DFT results

Q: What does r2SCAN meta-GGA give for the neutral point defect Hf_Zr (site 1 of 2) in ordered Hf0.25Zr0.75O2 in Amm2 (24-atom simulation cell, with respect to the elemental phases) (remark: doubtful)?
A: The defect formation energy is -0.3 eV.

Q: What does r2SCAN meta-GGA give for TaTiHf4Nb2Si8 in Cmmm?
A: The energy of formation is -0.4 eV per atom.

Q: What does SevenNet-l3i5 (machine-learned potential) give for the neutral point defect V_N (next to 4 Hf and 2 Zr) in ordered Hf0.5Zr0.5N in P-1 (32-atom simulation cell, with respect to the elemental phases)?
A: The defect formation energy is 3.2 eV.

Task: estimate the HSE06@PBE result for the (1 1 0) surface plane of zincblende GaAs (8.2 Å thick film).
Answer: electron affinity 3.6 eV
In experiments on it, the electron affinity is 4.07 eV (single crystal, (110) face, photoelectric threshold minus gap).

Task: estimate the PBEsol+D3(BJ) result for a sheet of Bi2SSeTe in R3m (1 layer) (remark: doubtful).
Answer: electron affinity 4.5 eV

Q: What does r2SCAN+D3(BJ) give for a sheet of InSb3Te6 in Cm (1 layer) (remark: doubtful)?
A: The electron affinity is 4.8 eV.

Task: estimate the SevenNet-0 (machine-learned potential) result for HfTiGe2O8 in Pm.
Answer: volume 17 Å³ per atom

Task: estimate the DFT (PBEsol) result for the neutral point defect V_Mg in MgZn2O3 in I-4m2 ((001)-oriented, in-plane biaxial strain of -2.4%, supercell size 30 atoms) (remark: doubtful: the moment doesn't fit the electron count, so bands are partly filled on this k-mesh).
Answer: net spin moment of the cell 1.883 μB and largest spin moment on one atom 0.211 μB